HSE06 run on V_O + NH complex near the a-HfO2/a-In2O3 interface, d_int = 5.4 Å (in a-HfO2, from interface #1) (remark: one site in one model; the passivant doesn't stay bonded at the defect; this method missed its lab check) finished: isotropic HFCC (14N) of the atom with the largest spin population, charge state +4 = 13.3 MHz
HSE06 run on O-vacancy complex with 2 N in place of 2 neighboring O, near the interface between amorphous Al2O3 and the amorphous InGaZnO4 beneath it, d_int = 0.4 Å (in a-Al2O3, from interface #2) (remark: one site in one model; this method missed its lab check) finished: isotropic HFCC (14N) of the atom with the largest spin population, charge state +3 = 27.6 MHz